{"compound": "VCs2I4Br2", "space_group": "P-1, no. 2", "method": "r2SCAN+U+rVV10", "energy above hull [meV/atom]": 97, "density [g/cm³]": 4.71, "formation energy with spin-orbit coupling [eV/atom]": -1.144}